When the cleavage of cyclo[CH(CH$_3$)CH$_2$CH$_2$CH$_2$CH$_2$]* to cyclo[C(CH$_3$)CH$_2$CH$_2$CH$_2$CH$_2$]* + H* on HfSi(210), Si termination, with axis lengths b < c < a is calculated with rev-vdW-DF2 (remark: not checked against measurements), the reaction energy at infinite separation of the adsorbed species is 0.52 eV. When *CH$_3$NC(CH$_3$)(O)O → *CH$_3$NC(CH$_3$)O + *O over Cu(111) is calculated with RPBE//rev-vdW-DF2 (remark: not checked against measurements), the reaction energy at infinite separation of the adsorbed species is -1.53 eV.